Computed values

hydroxylated monoclinic-phase HfO2 (-111), OH site density 2.3 per nm² terminal plus 2.3 per nm² bridging, reaction O-H* + SiMe3(NHSiMe3) → O-SiMe3* + SiMe3(NH2) (first ligand exchange), surface supercell of 1.31 nm²
functional: rev-vdW-DF2//r²SCAN+rVV10
remark: not checked against measurements; other bonds change too
reaction energy (from the separated reactants to the separated products): -0.79 eV
reaction energy (from the separated reactants to the adsorbed products, before desorption): -1.86 eV
desorption energy of the gaseous product: 1.07 eV

Ir(cod)(Cp)* → Ir(cyclo[CCHCHCHCH])(cod)* + H* on Ir(100), cod: 1,5-cyclooctadiene
functional: r²SCAN+rVV10//rev-vdW-DF2
remark: this method puts whole depositions too far uphill; an adsorbate's ring lies on the surface, and has nearly left its metal
reaction energy (each species adsorbed separately): -4.01 eV

otherwise bare AlN(10-10) surface, reaction GaCl2* → GaCl* + Cl* (decomposition of an adsorbed fragment; the group's Cl moves to a surface Al atom that is three or more bonds from its site, and its Ga atom bonds to a surface N atom that is two bonds from its site) at two bonded surface atoms (Al-H and N-GaCl2), simulation cell of area 1.23 nm²
functional: r²SCAN+rVV10
remark: not checked against measurements; the initial surface has a lower form; the surface rearranged as it relaxed
reaction energy: -0.55 eV

a-GeSe, reaction Ge-Ge + NH3 → Ge-NH2 + H-Ge of one molecule with one Ge-Ge bond, search over bonds of this kind, lowest result
functional: r²SCAN+rVV10
remark: this method missed its lab check on reaction energies; a learned potential made the glass
reaction energy (from the free gas and the empty glass, negative if favourable): 0.38 eV

reaction Mo(Cp)* → Mo* + (Cp)* on Si-terminated Mo5Si3(110)
functional: r²SCAN+rVV10//rev-vdW-DF2
remark: this method puts whole depositions too far uphill
reaction energy (each species adsorbed separately): 2.72 eV

otherwise clean 2×2 adatom reconstruction of Ge(111), reaction F* + H* → HF(g) (recombinative desorption) at an adatom and the nearest rest atom (Ge-F and Sn-H), surface supercell of 1.66 nm²
functional: RPBE//r²SCAN+rVV10
remark: not checked against measurements
reaction energy (to the separated products): 0.32 eV
reaction energy (to the adsorbed products, before desorption): 0.24 eV
desorption energy of the gaseous product: 0.07 eV

the reaction Ni(iPr-amd)* + H* → Ni* + HiPr-amd* on Al-terminated Ni2Al3(10-11), HiPr-amd: N,N'-diisopropylacetamidine, iPr-amd: N,N'-diisopropylacetamidinate
functional: r²SCAN+rVV10//rev-vdW-DF2
remark: this method puts whole depositions too far uphill
reaction energy (each species adsorbed separately): 0.59 eV

C2H2* dissociation to 2 CH* on Rh(100)
functional: RPBE//rev-vdW-DF2
remark: not checked against measurements
reaction energy (each species adsorbed separately): -0.48 eV

a-Nb2O5, reaction Nb-O + NH3 → Nb-NH2 + H-O of one molecule with one Nb-O bond, attack on Nb bonded to 6 O, cleaving one typical 2 Å bond to O that bridges 2 Nb at 148°
functional: rev-vdW-DF2 on r²SCAN+rVV10 geometries
remark: the same calculation in r2SCAN+rVV10 missed its lab check on reaction energies; a learned potential made the glass; other bonds change too; the search is unsure in glasses with a metal; the attacked bond doesn't fully break
reaction energy (from the free gas and the empty glass, negative if favourable): 0.49 eV

Ta(CH3)2(NH)* decomposition to Ta(CH3)2* and NH* over the N-terminated (10-11) facet of epsilon-TaN
functional: rev-vdW-DF2
remark: this method puts whole depositions too far uphill
reaction energy (each species adsorbed separately): 0.48 eV

AlH(CH3)Cl* → AlH(CH3)* + Cl*, Al/Cu-terminated θ-CuAl2(101)
functional: optB88-vdW//rev-vdW-DF2
remark: this method puts whole depositions too far uphill
reaction energy (each species adsorbed separately): 0.08 eV

NiSi(010) surface step CH2NH2(ad) → CH2NH(ad) + H(ad) (Ni/Si-terminated, cell edges b < a < c)
functional: rev-vdW-DF2
remark: not checked against measurements
reaction energy (each species adsorbed separately): -0.18 eV

five-coordinate site of α-AlF3(01-12), ligand transfer F* + BCl3 → Cl* + BFCl2, which hands Cl to a top Al atom (originally bonded to 5 F; already with 1 Cl in place of as many F), cell area 1.92 nm²
functional: rev-vdW-DF2//r²SCAN+rVV10
remark: not checked against measurements; other bonds change too; the ligand ends on another atom
reaction energy (from the most strongly bound state found to the separated products): 0.91 eV

the reaction Hf(N(CH3)2)3(NH)* + H* → Hf(N(CH3)2)2(NH)* + HN(CH3)2* on Hf/N-terminated HfN(100)
functional: RPBE//rev-vdW-DF2
remark: this method puts whole depositions too far uphill
reaction energy (each species adsorbed separately): 1.23 eV

the reaction CHCN* → CH* + CN* on Al/Ru-terminated RuAl(110)
functional: rev-vdW-DF2
remark: not checked against measurements
reaction energy (each species adsorbed separately): -0.84 eV

a-Ga2O3, reaction Ga-O + HBr → Ga-Br + H-O of one molecule with one Ga-O bond, single 1.96 Å bond picked for low TS energy, attacked Ga 5-fold coordinated by O, leaving O 3-fold coordinated by Ga with its other bonds at 95° and 106° to this one
functional: r²SCAN+rVV10
remark: this method missed its lab check on reaction energies; a learned potential made the glass; other bonds change too; the search is unsure in glasses with a metal; the molecule falls apart with no barrier; includes a lasting rearrangement of the glass
reaction energy (from the free gas and the empty glass, negative if favourable): -0.90 eV

reaction N2H4* + I* → NH2NH* + HI* on Mo(110) precovered with 5.3 I per nm², A = 1.12 nm²
functional: r²SCAN+rVV10//rev-vdW-DF2
remark: not checked against measurements; the layer rearranges into a higher form than its reference, and a lower one may exist
reaction energy (each species adsorbed separately): 0.89 eV

H transfer to the surface (SiH2I2* → SiHI2* + H*) on the Si-terminated (112) slab of tetragonal MoSi2 with a preadsorbed Br layer of 6.5 atoms nm⁻², A = 1.24 nm²
functional: optB88-vdW//rev-vdW-DF2
remark: not checked against measurements; the surface itself rearranges; the layer rearranges into a higher form than its reference, and a lower one may exist; the layer has a lower arrangement that the search missed
reaction energy (each species adsorbed separately): 0.17 eV

the reaction CH3N(CH2)CH3* → CH3N(CH)CH3* + H* on Al-terminated D023-ZrAl3(110)
functional: r²SCAN+rVV10//rev-vdW-DF2
remark: not checked against measurements
reaction energy (each species adsorbed separately): 0.88 eV

C2H5* → C2H4* + H* on Al/Cu-terminated η2-CuAl(001) (axes b < c < a)
functional: RPBE//rev-vdW-DF2
remark: not checked against measurements
reaction energy (each species adsorbed separately): 0.29 eV

H transfer to the surface (SiH2Cl2* → SiHCl2* + H*) on the Si-terminated (112) slab of tetragonal WSi2 with a preadsorbed O layer of 14.5 atoms nm⁻², A = 1.24 nm²
functional: rev-vdW-DF2
remark: not checked against measurements; the surface itself rearranges; it may split as it lands; the layer rearranges into a higher form than its reference, and a lower one may exist; an adsorbed state may be short-lived; the layer rearranges into a lower form than its reference; the layer has a lower arrangement that the search missed; may include a further rebuilding of the surface
reaction energy (each species adsorbed separately): 0.47 eV

(101) surface of α-cristobalite SiO2 with a single-silanol density of 4.9 nm⁻², etch step (*O)SiF3 + HF(g) + NH3(g) → *OH + NH3(g) + SiF4(g) (HF breaking the last Si-O back bond, with NH3 as the proton's relay), in-plane cell area of 1.63 nm²
functional: HSE06-D3(BJ)//r²SCAN+rVV10 with a ωB97M-V cluster correction
remark: not checked against measurements
reaction energy (from the separated reactants to the separated products): 0.10 eV
reaction energy (from the separated reactants to the adsorbed products, before desorption): -0.99 eV
desorption energy of both gaseous products: 1.09 eV

otherwise clean AlAs(001)-c(4×4)β, reaction C2H5* → H* + C2H4(g) (β-hydride elimination; the group's β H atom goes to the As atom that bore the alkyl) at the two atoms of one dimer (As-C2H5 and bare As), the block's central dimer, A_cell = 1.28 nm²
functional: RPBE//r²SCAN+rVV10
remark: not checked against measurements; other bonds change too; the surface rearranged as it relaxed
reaction energy (to the separated products): 0.90 eV
reaction energy (to the adsorbed products, before desorption): 1.02 eV
desorption energy of the gaseous product: -0.13 eV

hydroxylated α-phase Al2O3(0001) at 15.3 bridging OH per nm², reaction O-H* + O-Y(OH)2* → (O)2Y(OH)* + H2O (condensation; following O-H* + YCp3 → O-Y(C5H5)2* + CpH and then O-Y(C5H5)2* + H2O → O-Y(C5H5)(OH)* + CpH and then O-Y(C5H5)(OH)* + H2O → O-Y(OH)2* + CpH; the grafted Y is bonded to one O and two OH of the surface), simulation cell of area 1.37 nm²
functional: rev-vdW-DF2//r²SCAN+rVV10
remark: not checked against measurements
reaction energy (to the separated products): 1.49 eV
reaction energy (to the separated products, at the best site found): 1.17 eV
reaction energy (to the adsorbed products, before desorption): 0.60 eV
desorption energy of the gaseous product: 0.89 eV

SiCl2OCH(CH3)2* → CH3CH(CH3)O* + SiCl2* on the Si/Ti-terminated C54-TiSi2(131) surface, indexed with a < b < c
functional: RPBE//rev-vdW-DF2
remark: not checked against measurements
reaction energy (each species adsorbed separately): -0.79 eV

Ta(110) with 0.8 Cl/nm² on the terrace, etch step *TaCl2 + *Cl → TaCl3(g) (the Ta is an adatom, and takes Cl from the terrace), cell area 1.23 nm²
functional: rev-vdW-DF2//r²SCAN+rVV10
remark: not checked against measurements; a structure isn't fully relaxed; its electronic state is in doubt
reaction energy (to the adsorbed products, before desorption): 0.57 eV
desorption energy of the gaseous product: 4.75 eV

reaction Ru(CH2C(CH)CH2)(CO)3* → Ru(CO)3* + CH2C(CH)CH2* on Ru(0001) precovered with 12.6 O per nm², A = 1.59 nm²
functional: optB88-vdW//rev-vdW-DF2
remark: this method puts whole depositions too far uphill
reaction energy (each species adsorbed separately): -0.90 eV

a-Na2Si2O5, reaction Na-O + H2 → Na-H + H-O of one molecule with one Na-O bond, at one 2.34 Å bond picked for a low transition state and for a low product, with the attacked Na bonded to 4 O, and the leaving O to 1 Si and 3 Na at angles of 101°, 104° and 135° to the bond
functional: r²SCAN+rVV10
remark: this method missed its lab check on reaction energies; a learned potential made the glass; other bonds change too; the search is unsure in glasses with a metal; the attacked bond doesn't fully break
reaction energy (from the free gas and the empty glass, negative if favourable): 0.52 eV

Si0.5Ge0.5(100)-(2×1), with one F on each dimer atom, etch step (*Ge)(*Si)(*SiF)GeF + H(g) → (*Si)(*SiF)GeHF + *Ge• (H• breaking the Ge-Ge back bond), at a site with one Ge that starts bonded to F at 1.75, Si at 2.40, Si at 2.47 and Ge at 2.43 Å, whose 2.43 Å bond breaks, 1.22 nm² cell
functional: RPBE//r²SCAN+rVV10
remark: not checked against measurements; one random arrangement of the alloy
reaction energy (from the separated reactants to the product): -0.96 eV
reaction energy (from the separated reactants to the product, at the best site found): -1.03 eV

H/Si(100)-(2×1) with H-Si-Si-H dimers, etch step (*Si)2(*SiH)SiH + H(g) → (*Si)2SiH2 + *SiH• (H• breaking the Si-Si dimer bond; biaxially strained by +2%), in-plane cell area of 1.23 nm²
functional: r²SCAN+rVV10
remark: not checked against measurements
reaction energy (from the separated reactants to the product): -1.35 eV

the reaction SiH2I2* → SiHI2* + H* on Si-terminated CoSi2(111) precovered with 3.6 CO per nm², 1.12 nm² cell
functional: r²SCAN+rVV10//rev-vdW-DF2
remark: not checked against measurements
reaction energy (each species adsorbed separately): -0.80 eV

SiOₓ (amorphous, x = 1.75, cell formula Si40O70), reaction Si-O + HCl → Si-Cl + H-O of one molecule with one Si-O bond, for one 1.65 Å bond between the attacked Si (bound to 3 O, 1 Si) and the leaving O (bound to 2 Si, bond angle 135°), selected for a low-energy transition state
functional: r²SCAN on r²SCAN+rVV10 geometries
remark: the same calculation in r2SCAN+rVV10 missed its lab check on reaction energies; the glass is a bond-switching model
reaction energy (from the free gas and the empty glass, negative if favourable): 0.01 eV